Calculated properties

Crystal	Space group	Method	EFG tensor eigenvalue V_zz for Y [×10²¹ V/m²]	EFG asymmetry (Y)	EFG tensor eigenvalue V_zz for Zn [×10²¹ V/m²]	EFG asymmetry (Zn)	Magnitude of the Zn quadrupole coupling constant [MHz]	Highest zero-field quadrupole resonance frequency of the Zn nuclei [MHz]
Y2ZnRhO6	P21/c, monoclinic	r²SCAN	-7.50	0.52	2.02	0.75	5.96	1.64